HSE06 on r²SCAN geometries predicts that an O atom (bonded to 2 In and 1 Zn; 2.96 Å from the defect) at an O vacancy holding two H (charge 0; as two H on metals; the missing O was bonded to 2 In, 1 Ga and 1 Zn; nearest metals In at 2.1 Å, Zn at 2.2 Å, Ga at 2.3 Å, In at 2.6 Å and Zn at 3.0 Å) in amorphous InGaZnO4 (remark: such values missed their lab check; a learned potential made the glass) has a NQCC C_Q for ¹⁷O of 5.54 MHz.
transition-state theory on rev-vdW-DF2//r²SCAN+rVV10 gives the reaction SiH3* + H* → SiH2* + H2(g) (elimination from an adsorbed fragment; the group's H leaves with the other site's H) at two neighbouring rebonded atoms at a step's foot (Si-SiH3 and Si-H) on otherwise hydrogen-terminated Si(001) 2x1 surface with rebonded SB-type steps (surface supercell of 4.73 nm²) (remark: not checked against measurements) a log₁₀ of the first-order rate constant for barrier crossing at 400 °C, in s⁻¹ of -8.2, a log₁₀ of the first-order rate constant for barrier crossing at 600 °C, in s⁻¹ of -3.4, a log₁₀ of the first-order rate constant for barrier crossing at 800 °C, in s⁻¹ of -0.4 and a log₁₀ of the first-order rate constant for barrier crossing at 1000 °C, in s⁻¹ of 1.7.
r²SCAN+rVV10 predicts that an isolated slab with 6 metal-atom layers built from bulk ferroelectric Pca21 Hf$_{0.5}$Zr$_{0.5}$O$_2$ in the (010) orientation (polarization along c, alternating Hf/Zr cation planes, 2×1 cell, bare surfaces) (remark: not checked against measurements) has an interlayer spacing between cation layers 1 and 2 (numbered from the surface, averaged over both faces) of 2.434 Å, an interlayer spacing between cation layers 2 and 3 (numbered from the surface, averaged over both faces) of 2.676 Å and an interlayer spacing between cation layers 3 and 4 (numbered from the surface, averaged over both faces) of 2.355 Å.
r2SCAN predicts that Mg at the coincidence interface of Mo(110) with O-terminated α-quartz SiO2(0001) (one solute atom per 1.19 nm², matched at 17:6 surface cells, rotated by 4.7°, SiO2 strained by -0.9% and -4.3%) (remark: not checked against measurements; an idealized interface, with no sites tried inside the SiO2; the partner has distorted) has a minimum segregation energy over all sites, relative to a substitutional site in bulk Mo (negative if bound) of -2.23 eV.
B2GP-PLYP-D3(BJ)//ωB97X-D3(BJ) predicts that the gas-phase ion-pair formation e⁻ + WF5(SH) → WF5⁺ + SH⁻ + e⁻ (remark: not checked against measurements) has a 0 K thermochemical limit for the reaction of 9.26 eV.
HSE06 on r²SCAN geometries gives a Ga atom (neighbours O at 1.82, 1.89 and 1.92 Å; nearest metal Ga at 3.10 Å; 1.92 Å from the defect) with the most spin in its sphere at an O vacancy (charge +1; the missing O was bonded to 3 Ga; nearest metals Ga at 1.9 Å, Ga at 2.0 Å, Ga at 2.2 Å, Ga at 3.1 Å and Ga at 3.3 Å) in amorphous Ga2O3 (remark: not checked against measurements; a learned potential made the glass; this method's Ga and In couplings were 30 to 70% too small in two measured radicals; the isotropic part lacks core polarization; this form is never the stable one in HSE06) an isotropic hyperfine coupling a$_{iso}$ of gallium-69 of 2735 MHz, a gallium-69 principal hyperfine value of least magnitude of 2661 MHz, a principal value of A(⁶⁹Ga) with the second-largest magnitude of 2662 MHz and a ⁶⁹Ga hyperfine coupling A$_{zz}$ (largest-magnitude principal value) of 2881 MHz.
r²SCAN+rVV10 predicts that an unsupported ($\bar{1}$01) nanosheet comprising 8 cationic layers of m-ZrO$_2$ (P21/c) (exchange of one O for 2 F on both faces, 2 per face per 35 Å² cell) (remark: the same calculation in HSE06 missed its lab check; the k-mesh can miss a band edge) has an ionization energy from the bulk VBM averaged over both surfaces of 8.55 eV.
rev-vdW-DF2 gives MoOCl$_4$* on O-precovered Mo(321), 10.8 O nm⁻² (A = 1.11 nm²) (remark: the layer rearranges into a higher form than its reference, and a lower one may exist; it may split as it lands) a nearest-neighbor distance from adsorbate Mo to surface Mo of 2.68 Å, a minimum adsorbate–surface Cl–Mo distance of 2.45 Å, a minimum adsorbate–surface O–Mo distance of 2.04 Å, a r$_{max}$(Mo–Cl), adsorbate-internal bonds of 2.54 Å and a length of the Mo–O bond in the adsorbed state of 2.36 Å.
r²SCAN-D4/SMD//B3LYP-D4 with 12 explicit outer waters gives the reaction [WO$_2$(C$_2$H$_4$NO$_2$)(OH)(H$_2$O)] + C$_2$H$_5$NO$_2$ ⇌ [WO$_2$(C$_2$H$_4$NO$_2$)(C$_2$H$_5$NO$_2$)(OH)] + H$_2$O in aqueous solution (ligand, in any protonation state: glycinate) (remark: not checked against measurements, and ωB97M-V/SMD's mean absolute error on binding constants is 1.8 log units) a decadic logarithm of K$_{eq}$ at 25 °C of -2.7.
B3LYP-D4/C-PCM predicts that the intermediate in the aqueous cleavage of the Si-O bond of Si(CH3)2(OH)-OSiH3 (a cluster model of a low-k organosilicate) by water (3 further explicit waters, in pure water, associative path; at this point: adduct) has a d(Si–O) for the bond to the leaving group of 1.813 Å.
r²SCAN+rVV10 predicts that the reaction MoCl5 → MoCl4* + Cl* at a full inhibitor layer of trimethoxy(propyl)silane (bound by Si(nPr)(OMe)3 → SiC6H15O3* + ½ H2; 1.9 per nm²), less one molecule per cell, on bare Ru(0001) slab (supercell area of 1.57 nm²) has a Mo–Cl distance between the reacting atoms in the transition state of 3.00 Å and a Cl–Ru distance between the reacting atoms in the transition state of 2.42 Å.
HSE06 predicts that H$_{i}$ migration in ZrSiO$_4$ (zirconium silicate) (space group I4$_1$/amd) (path: the lowest for long-range travel along one line, charge +1) (remark: not checked against measurements) has a lowest eigenvalue of the saddle-point elastic dipole tensor relative to the orientation-averaged ground state (positive for lattice expansion) of -1.7 eV, a middle eigenvalue of ΔP = P$_{saddle}$ − ⟨P$_{ground}$ state⟩, with ⟨ ⟩ the average over orientations (positive for lattice expansion) of -0.6 eV and a ΔP$_{max}$, largest principal elastic dipole of the transition state after subtracting the orientation-averaged ground-state dipole (positive for dilatation of the crystal) of 2.1 eV.
r²SCAN ΔSCF predicts that a hydroxyl's O at an O vacancy holding two H (charge +2) in In-Ga-O in the amorphous phase (In:Ga at. ratio 3:1) (remark: a learned potential made the glass; some sites include a lasting rearrangement of the glass) has a dispersion (1 s.d.) of oxygen 1s core-level shifts among 4 sites of 0.47 eV.
HSE06 on r²SCAN geometries gives an O atom (bonded to 3 In and 1 Zn; 3.90 Å from the defect) at an O vacancy holding two H (charge 0; as two H on metals; the missing O was bonded to 2 In and 1 Ga; nearest metals Ga at 1.8 Å, In at 2.1 Å, In at 2.4 Å, Ga at 3.4 Å and Zn at 3.5 Å) in amorphous phase of In-Ga-Zn-O with 3:1:2 cation stoichiometry (remark: such values missed their lab check; a learned potential made the glass; the sign means little, as η is near 1) a NQCC C_Q for ¹⁷O of -3.15 MHz.
ωB97M-V//PBE0-D3(BJ) predicts that the gas-phase reaction SiH2(NHMe2) → SiH2 + HNMe2 (remark: not checked against measurements) has a bond strength as the dissociation enthalpy at T = 298 K of 140.5 kJ mol⁻¹, a Gibbs energy change on reaction at 298 K and 1 bar of 94 kJ mol⁻¹, a Gibbs energy change on reaction at 500 K and 1 bar of 62 kJ mol⁻¹ and a Gibbs energy change on reaction at 700 K and 1 bar of 31 kJ mol⁻¹.
LDA predicts that a 4-layer stack of MoSi2N4 in AbBcBbA BcCaCcB CaAbAaC AbBcBbA stacking (site letters run upward through the stack, cations lowercase and anions uppercase) (remark: not checked against measurements) has an out-of-plane distance between the interfacial atomic planes of layers 1 and 2 from the bottom of 2.998 Å, an out-of-plane distance between the interfacial atomic planes of layers 2 and 3 from the bottom of 2.996 Å and an out-of-plane distance between the interfacial atomic planes of layers 3 and 4 from the bottom of 2.998 Å.
rev-vdW-DF2//r²SCAN+rVV10 gives H$_2$O on hydroxylated hexagonal La$_2$O$_3$(0001) at 10.0 OH nm⁻² (non-dissociative adsorption, θ = 0.83 nm⁻²) (remark: not checked against measurements; one of several forms of this termination; the surface is metastable, as it has a lower form) an adsorption energy E$_{ads}$ (negative = exothermic) of -0.85 eV.
ωB97M(2)//PBE0-D3(BJ) gives the gas-phase reaction PdMe2(tmeda) → PdMe(tmeda) + Me (tmeda: tetramethylethylenediamine) (remark: not checked against measurements) a bond strength as the dissociation enthalpy at T = 298 K of 271.3 kJ mol⁻¹.
r2SCAN gives a Cu vacancy defect (Vac$_{Cu}$) in Cu$_2$O (copper(I) oxide) (space group Pn$\bar{3}$m) (energetically preferred configuration in each charge state) (remark: not checked against measurements) an isotropic elastic dipole in charge state -1 with the Fermi level at the VBM (positive for lattice expansion) of -8.5 eV.
rev-vdW-DF2 predicts that Ni(CH3N(CH2)CH2CH(CH3)O)(dmap) adsorbed on Ni-terminated δ-Ni2Si(100) (axes b < a < c) (dmap: 1-dimethylamino-2-propoxide) has a length of the Ni–N bond in the adsorbed state of 2.03 Å, a r$_{max}$(C–N), adsorbate-internal bonds of 1.49 Å, a longest C-C bond length in the adsorbate of 1.53 Å, a r$_{max}$(C–O), adsorbate-internal bonds of 1.45 Å and a length of the Ni–O bond in the adsorbed state of 2.01 Å.
r2SCAN gives an O atom (bonded to 1 In and 3 Zn at 1.93 to 2.16 Å) in amorphous In-Ga-Zn oxide (In:Ga:Zn = 4:1:1) (defect-free, quenched sample 1) (remark: such values missed their lab check; a learned potential made the glass) a NQCC C_Q for ¹⁷O of 2.84 MHz and an EFG asymmetry parameter η of 0.46.
r²SCAN-D4//ωB97X-D3(BJ) gives the gas-phase reaction e + GaCl$_2$(NH$_2$) → GaCl(NH$_2$) + Cl⁺ + 2e (remark: not checked against measurements) a 0 K thermochemical limit for the reaction of 17.32 eV.
r2SCAN predicts that an O atom (bonded to 2 In and 1 Zn; 3.91 Å from the defect) at an O vacancy (charge 0; the missing O was bonded to 1 In, 1 Ga and 1 Zn; nearest metals Zn at 1.7 Å, In at 1.8 Å, Ga at 2.4 Å, Zn at 2.9 Å and In at 3.2 Å) in amorphous In-Ga-Zn oxide (In:Ga:Zn = 2:1:2) (remark: not checked against measurements; a learned potential made the glass; with the core hole its sign may differ) has an O 1s binding energy shift in the initial-state approximation, relative to the O mean in the pristine film of -0.27 eV and an initial-state O 1s core-level binding energy shift relative to the same atom in the defect-free structure of -0.02 eV.
r²SCAN+rVV10 gives the etch step (*NH)(*O)2SiF + HF(g) + HF(g) → (*O)2SiF2···*NH2 + HF(g) (HF adding across the Si-N back bond, with a second HF as the proton's relay; NH in place of one of the site's O neighbours) on α-cristobalite SiO2(101) with 4.9 single silanols per nm² (1.63 nm² cell) (remark: not checked against measurements) a coadsorption energy of the two molecules before reaction (negative = bound) of -1.10 eV, a reaction energy at infinite separation of both reactants and products of -0.38 eV, a ΔE$_{rxn}$ (separated reactants → separated products, most favourable site found) of -0.62 eV and a final-state energy before desorption, relative to the separated reactants of -0.91 eV.
r²SCAN+rVV10 predicts that Ir/Ir(111), single adatom at an A-type step with alternating Ir and Ti edge atoms (remark: the added element's arrangement is assumed) has a nearest-neighbour distance to Ti at the foot of the step of 2.52 Å, a QTAIM charge at the foot of the step of -0.34 e and a magnitude of the Hirshfeld-partitioned spin moment at the step foot of 0.00 μ_B.
optB88-vdW//rev-vdW-DF2 gives the (331) face of CoSi$_2$ (cobalt disilicide) (space group Fm$\bar{3}$m) (outer planes as cut: Si/Si/Co/Si at depths of 0.0/0.6/0.9/1.2 Å) (remark: not checked against measurements) an E$_{vac}$ − E$_F$ of 5.32 eV. When CoSi2 (Fm-3m) is measured, the work function is 4.55 eV (polycrystal).
r²SCAN+rVV10//rev-vdW-DF2 gives *CF$_3$C(O)O → *CF$_3$CO + *O over Rh(211) (remark: the same calculation in rev-vdW-DF2 missed its lab check; the slab's lower magnetic state isn't used) an activation energy (E$_a$) relative to the adsorbed reactant state of 1.16 eV.
DD-r²SCAN gives Al on In's site next to N on O's site in bixbyite In2O3 (space group Ia-3) (in its lowest form at each charge) (remark: not checked against measurements) a min eig(P$_{ij}$), elastic dipole tensor, q = +1, E$_F$ − E$_{VBM}$ = 0 (positive for expansion) of -15.2 eV, an intermediate principal value of the force dipole tensor (elastic dipole, positive for dilation of the crystal) in the +1 charge state, E$_F$ at the valence band top of -8.9 eV and a maximum eigenvalue of the elastic dipole tensor P$_{ij}$ for q = +1 and E$_F$ = E$_{VBM}$ (positive = expansive) of -5.4 eV.
ωB97M-V//ωB97X-D3(BJ) gives the gas-phase dissociation Fe(PF3)3⁺ → Fe(PF3)2 + PF3⁺ (remark: not checked against measurements) a fragmentation energy at 0 K of 6.05 eV.
transition-state theory on CCSD(T)//PBE0-D3(BJ) gives the gas-phase reaction SiHMe(OEt)2 + HF → SiHMeF(OEt) + EtOH (remark: not checked against measurements; the barrier from the reactants' complex may be much higher) a log10 k$_{eff}$ (s⁻¹) per molecule at 100 Pa co-reactant pressure and 200 °C of -4.2, a log10 k$_{eff}$ (s⁻¹) per molecule at 100 Pa co-reactant pressure and 300 °C of -3.1 and a log10 k$_{eff}$ (s⁻¹) per molecule at 100 Pa co-reactant pressure and 400 °C of -2.3.
LDA gives wurtzite-type GaN with beryllium substituted on 16.7% and silicon on 16.7% of the cation sites (stress-free, Ga$_{32}$Be$_8$Si$_8$N$_{48}$ SQS supercell, one configuration) (remark: not checked against measurements) a unit-cell edge length a of 3.060 Å and a lattice constant c of 4.981 Å.
harmonic transition-state theory on r²SCAN+rVV10//rev-vdW-DF2 predicts that the reaction Si3H8* → SiH3SiHSiH3* + H* on Ru/Si-terminated CsCl-type RuSi(110) precovered with 1.2 dmbd per nm² (1.7 nm² cell, dmbd: 2,3-dimethylbutadiene) (remark: the same calculation in rev-vdW-DF2 missed its lab check on clean surfaces' barriers; a bond is so stretched that an adsorbate may be little more than its pieces; an adsorbed state may be short-lived; the surface itself rearranges) has a log10 k$_b$ (s⁻¹ per site, unit coverages) at 300 °C of 9.7.